3C-SiC (F-43m) at a substitutional Tl doping level of 7.6×10²⁰/cm³ (1.56% of Si sites) (periodically repeated neutral dopants, lattice constants fixed at the undoped r2SCAN values) was studied in r2SCAN (remark: not checked against measurements), where its mean linear lattice strain if the cell were freed equals 0.308 %, its linear lattice strain per dopant density equals 4.08 Å³ and its computed change in the band gap from the dopants' lattice strain alone equals 0.006 eV.
cubic SrTiO3 (Pm-3m) doped with Y on 6.25% of the Sr sites (1.0×10²¹ cm⁻³) (periodically repeated neutral dopants, lattice constants fixed at the undoped r2SCAN values) was studied in r2SCAN (remark: not checked against measurements; forms that distort the whole host were lower), where its mean linear lattice strain if the cell were freed equals -0.086 %, its linear lattice strain per dopant density equals -0.82 Å³ and its computed change in the band gap from the dopants' lattice strain alone equals 0.006 eV.